Calculated properties

delafossite CuO2Y (space group R-3m), (10-10) surface, 4.1-Å-thick slab | LDA (remark: doubtful: it includes the strain energy of another functional's geometry) | surface energy: 2.2 J/m2
tetragonal La4ScY4 (space group I4/mmm) | vdW-DF (remark: without LO-TO splitting) | highest zone-center phonon: 139 cm-1
tetragonal MnNbPd14 (space group P4/mmm), In substituting for Pd (In_Pd) (site 1 of 5), 1-in-28 replacement | TASK | density of states within about 0.4 eV of the Fermi level: 0.797 states/eV per atom | spin polarisation near the Fermi level: -5.88 % | net spin moment of the cell: 9.594 μB | largest spin moment on one atom: 4.303 μB
tetragonal SSe2Te2Zn5 (space group I-4m2), (100) surface, 4.1-Å-thick slab | HSE06 | mean distance to the nearest neighbour: 2.412 Å | distance between the film's outermost nuclei: 3.180 Å | shortest distance between two atoms: 2.250 Å
tetragonal AsFe2PSr (space group I4mm), Ga substituting for As (Ga_As), 1-in-5 replacement | HSE06 | substitution energy: 1.4 eV
monoclinic AlAs3BGa (space group Cm), (010) surface, 5.6-Å-thick slab | PBEsol | electron affinity: 5.0 eV
hexagonal Br2INa (space group P63/mmc), (11-20) surface, 6.9-Å-thick slab | HSE06 | calculated smallest direct gap: 2.660 eV
VZn8 (space group I4/mmm) | AM05 | density of states within about 0.4 eV of the Fermi level: 0.521 states/eV per atom | spin polarisation near the Fermi level: 16.00 % | largest spin moment on one atom: 1.028 μB